Simulation summary

HSE06 run on monoclinic HfO2, substitutional La on the Hf site paired with substitutional S on the O site (remark: a level of La_Hf–S_O may be missing) finished: association energy (E_F at midgap, positive = bound) = 0.44 eV, association energy (E_F at the CBM, positive = bound) = 0.32 eV, association energy (neutral defects, positive = bound) = 1.65 eV